DFT results

DFT-r2SCAN gives Au1 P1 Te1 [Cm, #8] (uniaxial strain ε = -1.2% along [010]) (remark: doubtful: it relaxed to a cell whose proportions differ from the given one's by over 8%) a cell volume per atom of 24.4 Å³ per atom.
DFT-r2SCAN predicts that O8 Pd4 Sr1 [R-3m, #166] ((0001) biaxial strain, ε = -3%) has a cell volume per atom of 14.7 Å³ per atom.
DFT-HSE06 predicts that Ca2HgO3 [P-3m1] has a cell volume per atom of 14.0 Å³ per atom.
MACE-MPA-0 (machine-learned potential) gives Ag2 Au1 In6 Pd1 [P2, #3] a cell volume per atom of 23.4 Å³ per atom.
DFT-r2SCAN gives Al4 As4 P1 Sb1 [Imm2, #44] a cell volume per atom of 24.3 Å³ per atom.
MACE-MPA-0 (machine-learned potential) predicts that Ag1 Lu1 Si1 [P-62m, #189] has a cell volume per atom of 19.2 Å³ per atom.
DFT-PBEsol gives Ba4 O3 [R-3m, #166] (pressurized to 4 GPa) a cell volume per atom of 23.2 Å³ per atom.
DFT-PBEsol predicts that Hf3CdHg2Ga6 [C2/m] (at 9 GPa) has a cell volume per atom of 16.5 Å³ per atom.
PET-OMat-S (machine-learned potential) predicts that Fe3 Hf2 Ni4 [C2/m, #12] has a cell volume per atom of 12.8 Å³ per atom.
DFT-r2SCAN predicts that Al1 Co4 Ga1 Ti2 [P4/mmm, #123] has a cell volume per atom of 12.3 Å³ per atom.
DFT-PBEsol predicts that O8 Sr2 Ti3 [C2/m, #12] has a cell volume per atom of 13.2 Å³ per atom.
rVV10 predicts that Ge2 Ni2 Np1 [I4/mmm, #139] (remark: not the ground state) has a cell volume per atom of 16.7 Å³ per atom.